DFT results

Pt5Zn3 [Cmmm], +2% uniaxial strain along [001]
functional: WC
density of states N(E) averaged over approximately EF ± 0.2 eV: 0.531 states/eV per atom

orthorhombic PbSiGe2 [Amm2], +1.6% uniaxial strain along [100]
functional: OFR2
density of states N(E) averaged over approximately EF ± 0.2 eV: 0.067 states/eV per atom

monoclinic WAs2 (tungsten arsenide) [C2/m]
functional: r2SCAN meta-GGA
density of states N(E) averaged over approximately EF ± 0.2 eV: 0.407 states/eV per atom

tetragonal La3RhTe2 (lanthanum rhodium telluride) [I4/mmm], on the lattice of La3RhSe2
functional: r2SCAN+SOC
density of states N(E) averaged over approximately EF ± 0.2 eV: 0.734 states/eV per atom

tetragonal Ni-Ag compound Ni4Ag5 [I4/mmm], on the lattice of Ni4Cu5
functional: r2SCAN meta-GGA
density of states N(E) averaged over approximately EF ± 0.2 eV: 0.779 states/eV per atom
GH: 122.7 GPa
Young's modulus (Voigt–Reuss–Hill average): 338.6 GPa
second-order elastic constant C11: 682.7 GPa
second-order elastic constant C12: 287.2 GPa
second-order elastic constant C13: 431.9 GPa

gray As [R-3m], at 0.5 GPa
functional: TM
density of states N(E) averaged over approximately EF ± 0.2 eV: 0.087 states/eV per atom

tetragonal V-Cu-Cd compound VCuCd2 [P4/mmm]
functional: DFT-LDA
remark: not the ground state
density of states N(E) averaged over approximately EF ± 0.2 eV: 0.915 states/eV per atom
Fermi velocity averaged over the Fermi surface: 2.773 10⁵ m/s
spin polarization near the Fermi level: -21.11 %
highest spin magnetic moment among all atomic sites: 1.453 μ_B

tetragonal Mn-Pd-Pt-Ni compound Mn3Pd3Pt2Ni2 [P4mm]
functional: HSE06 hybrid DFT
remark: doubtful: it relaxed to a cell whose proportions differ from the given one's by over 8%
density of states N(E) averaged over approximately EF ± 0.2 eV: 0.316 states/eV per atom
spin polarization near the Fermi level: -32.28 %
highest spin magnetic moment among all atomic sites: 4.356 μ_B

cubic Pt-Pd compound Pt7Pd [Fm-3m], +2.25% biaxial strain in the (001) plane
functional: TM
density of states N(E) averaged over approximately EF ± 0.2 eV: 1.850 states/eV per atom
strain-induced change in total energy: 9.777 meV atom⁻¹
mean in-plane stress (negative in compression): 4.128 GPa

trigonal TiNi2Si6 (titanium nickel silicide) [P-3m1], -2% biaxial strain in the (0001) plane
functional: HSE06 hybrid DFT
density of states N(E) averaged over approximately EF ± 0.2 eV: 0.246 states/eV per atom

cubic Ag-Zn compound Ag3Zn [Pm-3m], on the lattice of Ag3Hg
functional: DFT (PBEsol)
density of states N(E) averaged over approximately EF ± 0.2 eV: 0.287 states/eV per atom
Fermi velocity averaged over the Fermi surface: 11.52 10⁵ m/s

Ti2MnIr2NiAl2 [P-4m2]
functional: HSE06 hybrid DFT
density of states N(E) averaged over approximately EF ± 0.2 eV: 0.257 states/eV per atom

Rh5PtNi4 [P3m1], -3.6% uniaxial strain along [0001]
functional: DFT (PBEsol)
remark: doubtful
density of states N(E) averaged over approximately EF ± 0.2 eV: 1.758 states/eV per atom
spin polarization near the Fermi level: -2.14 %
highest spin magnetic moment among all atomic sites: 0.757 μ_B
strain-induced change in total energy: 12.67 meV atom⁻¹
uniaxial stress (+ tensile, − compressive): -10.74 GPa

hexagonal Mn2CoN (manganese cobalt nitride) [P-6m2]
functional: r2SCAN+rVV10
remark: doubtful: the run may have ended in a false, metastable or unconverged electronic or spin state
density of states N(E) averaged over approximately EF ± 0.2 eV: 0.737 states/eV per atom
Fermi velocity averaged over the Fermi surface: 2.413 10⁵ m/s
spin polarization near the Fermi level: 18.17 %
highest spin magnetic moment among all atomic sites: 1.688 μ_B

W2ZrS5Te [P3m1]
functional: rVV10
density of states N(E) averaged over approximately EF ± 0.2 eV: 0.252 states/eV per atom

tetragonal Ir-Pt-Pd compound Ir2PtPd [P4/mmm], on the lattice of Ir2PtNi
functional: rVV10
density of states N(E) averaged over approximately EF ± 0.2 eV: 1.140 states/eV per atom
Fermi velocity averaged over the Fermi surface: 4.073 10⁵ m/s

cubic Mg-Ca compound MgCa [Pm-3m]
functional: HSE12+SOC
density of states N(E) averaged over approximately EF ± 0.2 eV: 0.600 states/eV per atom
GH: 15.26 GPa
Young's modulus (Voigt–Reuss–Hill average): 38.23 GPa
second-order elastic constant C11: 33.92 GPa
second-order elastic constant C12: 21.70 GPa
second-order elastic constant C44: 27.66 GPa

tetragonal Cr-Mo compound CrMo7 [P4/mmm]
functional: TASK
density of states N(E) averaged over approximately EF ± 0.2 eV: 0.518 states/eV per atom

tetragonal In-Ga compound InGa2 [I4/mmm], +2% biaxial strain in the (001) plane
functional: DFT (PBEsol)
density of states N(E) averaged over approximately EF ± 0.2 eV: 0.416 states/eV per atom
Fermi velocity averaged over the Fermi surface: 13.55 10⁵ m/s

orthorhombic Ca2LaPt2PdPb3 [Amm2]
functional: vdW-DF-cx
density of states N(E) averaged over approximately EF ± 0.2 eV: 0.553 states/eV per atom

HfPd2Se6 [C2/m], -2% biaxial strain in the (010) plane
functional: r2SCAN-L
density of states N(E) averaged over approximately EF ± 0.2 eV: 0.138 states/eV per atom

monoclinic Ca-Rh-Cu compound Ca3RhCu [P21/m], +1.6% biaxial strain in the (100) plane
functional: r2SCAN meta-GGA
remark: doubtful
density of states N(E) averaged over approximately EF ± 0.2 eV: 0.348 states/eV per atom

monoclinic NaAuTe2 (sodium gold telluride) [C2/m], +2% biaxial strain in the (001) plane, other dimensions held
functional: WC
remark: doubtful: it relaxed to a cell whose proportions differ from the given one's by over 8%
density of states N(E) averaged over approximately EF ± 0.2 eV: 0.241 states/eV per atom
Fermi velocity averaged over the Fermi surface: 7.113 10⁵ m/s
strain-induced change in total energy: 5.343 meV atom⁻¹
mean in-plane stress (negative in compression): 1.285 GPa

trigonal ZnAs2 (zinc arsenide) [P-3m1]
functional: r2SCAN+D4
density of states N(E) averaged over approximately EF ± 0.2 eV: 0.340 states/eV per atom
Fermi velocity averaged over the Fermi surface: 9.271 10⁵ m/s

orthorhombic Mn-Co-Ni compound Mn2CoNi3 [Cmmm]
functional: SOGGA
density of states N(E) averaged over approximately EF ± 0.2 eV: 1.193 states/eV per atom
spin polarization near the Fermi level: 35.98 %
highest spin magnetic moment among all atomic sites: 2.702 μ_B

hexagonal Co3Si (cobalt silicide) [P63/mmc], +3% uniaxial strain along [0001], other dimensions held
functional: BEEF-vdW
density of states N(E) averaged over approximately EF ± 0.2 eV: 1.213 states/eV per atom
strain-induced change in total energy: 12.47 meV atom⁻¹
uniaxial stress (+ tensile, − compressive): 12.48 GPa

trigonal Sc3TiSn2N2 (scandium titanium tin nitride) [P3m1], +0.8% biaxial strain in the (0001) plane
functional: mBEEF
density of states N(E) averaged over approximately EF ± 0.2 eV: 0.397 states/eV per atom

cubic Co3Ge (cobalt germanide) [Fm-3m]
functional: r2SCAN+rVV10
density of states N(E) averaged over approximately EF ± 0.2 eV: 0.726 states/eV per atom
Fermi velocity averaged over the Fermi surface: 3.556 10⁵ m/s
spin polarization near the Fermi level: -52.21 %
highest spin magnetic moment among all atomic sites: 1.789 μ_B

Fe2PtNi5 [Cmmm], +1.5% biaxial strain in the (001) plane, other dimensions held
functional: WC
density of states N(E) averaged over approximately EF ± 0.2 eV: 0.739 states/eV per atom
spin polarization near the Fermi level: -58.06 %
highest spin magnetic moment among all atomic sites: 2.937 μ_B

orthorhombic Gd-Pt-Hg-Ga compound Gd4PtHg2Ga [Pmmm], -2.25% uniaxial strain along [010], other dimensions held
functional: r2SCAN meta-GGA
density of states N(E) averaged over approximately EF ± 0.2 eV: 0.726 states/eV per atom
spin polarization near the Fermi level: 21.59 %
highest spin magnetic moment among all atomic sites: 7.216 μ_B
strain-induced change in total energy: 3.279 meV atom⁻¹
uniaxial stress (+ tensile, − compressive): -2.041 GPa

AgCu2AsTe3S [Cm]
functional: r2SCAN meta-GGA
density of states N(E) averaged over approximately EF ± 0.2 eV: 0.112 states/eV per atom

tetragonal La3AuN3 (lanthanum gold nitride) [P4/mmm], +2.25% uniaxial strain along [100], other dimensions held
functional: HSE06 hybrid DFT
density of states N(E) averaged over approximately EF ± 0.2 eV: 0.229 states/eV per atom
strain-induced change in total energy: 5.604 meV atom⁻¹
uniaxial stress (+ tensile, − compressive): 4.324 GPa